DFT results

PBEsol on HSE06 geometries gives a Ge–Mg defect pair (Ge_Zr–Mg_Zr) in m-ZrO2 (charge -1, spin 1/2, about C1 symmetry, nucleus: Zr with 7 O at 2.05 to 2.31 Å, 3.64 Å from the atom with the most spin) (remark: this charge is never the stable one; the isotropic part is numerically unsure by about 3 MHz; the isotropic part lacks core polarization) a ⁹¹Zr Fermi contact term A_iso of 3.93 MHz. PBEsol on HSE06 geometries gives O-site S in ordered Hf0.5Zr0.5O2 (space group Pc) (polar orthorhombic phase, Hf and Zr in alternate (001) planes, charge -1, spin 1/2, on the O site with 1 Hf and 2 Zr at a mean 2.11 Å, about C1 symmetry, nucleus: Zr with 7 O at 2.01 to 2.34 Å, 3.83 Å from the atom with the most spin) (remark: hardly checked against measurements for such a metal; much of the isotropic part may be the PAW potential's error; the isotropic part is numerically unsure by about 3 MHz; the orbital term is left out, and may be large; the isotropic part lacks core polarization) a ⁹¹Zr Fermi contact term A_iso of 4.96 MHz.